Crystal & System & Method & Remark & Result \\
\hline
TiBr$_2$* dissociation to TiBr* + Br* on the TiN(100) surface exposing both N and Ti & - & optB88-vdW//rev-vdW-DF2 & the same calculation in rev-vdW-DF2 missed its lab check & E$_{TS}$ − E$_{IS}$, with the adsorbed reactant as initial state 1.41 eV \\
surface reaction Ir(acac)3(ads) → Ir(acac)2(ads) + acac(ads) on Ir(111) at an initial O coverage of 5.0 nm⁻² & 1.61 nm² cell, acac: acetylacetonate & r2SCAN+rVV10//rev-vdW-DF2 & the same calculation in rev-vdW-DF2 missed its lab check on clean surfaces' barriers; DFT didn't follow the whole path & E$_{TS}$ − E$_{IS}$, with the adsorbed reactant as initial state 1.37 eV \\
the reaction AlCpI* → Al(Cp)* + I* on Al-terminated γ-TiAl(110) & - & optB88-vdW//rev-vdW-DF2 & the same calculation in rev-vdW-DF2 missed its lab check; the top lies below the separated reactants or products & E$_{TS}$ − E$_{IS}$, with the adsorbed reactant as initial state 0.07 eV \\
SiF$_3$N(CH$_3$)$_2$(a) → N(CH$_3$)$_2$(a) + SiF$_3$(a) on the Si-terminated (111) surface of TiSi$_2$ with the C54 structure & - & rev-vdW-DF2 & this method missed its lab check; the barrier may be too low, as DFT didn't follow the whole path; DFT didn't follow the whole path & E$_{TS}$ − E$_{IS}$, with the adsorbed reactant as initial state 0.62 eV; E$_a$,app (from the gas-phase reactant) 0.10 eV \\
the reaction Ru(Me-amd)2(CO)* → Ru(Me-amd)2* + CO* on Ru(10-11) & Me-amd: N,N'-dimethylacetamidinate & optB88-vdW//rev-vdW-DF2 & the same calculation in rev-vdW-DF2 missed its lab check & E$_{TS}$ − E$_{IS}$, with the adsorbed reactant as initial state 0.26 eV \\
SiCl$_3$F* dissociation to SiCl$_2$F* + Cl* on Si-terminated RhSi(011), a MnP-type structure indexed with b < a < c & - & rev-vdW-DF2 & this method missed its lab check; further bonds break past the saddle & E$_{TS}$ − E$_{IS}$, with the adsorbed reactant as initial state 0.82 eV; E$_a$,app (from the gas-phase reactant) 0.40 eV \\
CH$_3$NC* dissociation to CH$_2$NC* + H* on the IrAl(110) surface exposing both Al and Ir & - & optB88-vdW//rev-vdW-DF2 & the same calculation in rev-vdW-DF2 missed its lab check & E$_{TS}$ − E$_{IS}$, with the adsorbed reactant as initial state 1.22 eV \\
reaction Rh(EtCp)(cod)* → Rh(cod)* + (EtCp)* on Rh(211) & cod: 1,5-cyclooctadiene & r2SCAN+rVV10//rev-vdW-DF2 & the same calculation in rev-vdW-DF2 missed its lab check; the barrier may be far too high, as the path may not begin at the reactant's lowest pose; the slab's lower magnetic state isn't used & E$_{TS}$ − E$_{IS}$, with the adsorbed reactant as initial state 0.51 eV; E$_a$,app (from the gas-phase reactant) -3.38 eV \\